PBEsol gives rhombohedral SnBaPCl (R3m, #160) (remark: doubtful) a mean electron effective mass of 0.51 electron masses.
PBEsol predicts that β-quartz GeO2 (8 GPa) has a mean electron effective mass of 0.42 electron masses.
PBE+U gives tetragonal Hf3SrBa2O9 (P4/mmm, #123) a mean electron effective mass of 0.49 electron masses.
LDA predicts that a free-standing 2D crystal of GaS (remark: doubtful) has a mean electron effective mass of 0.20 electron masses.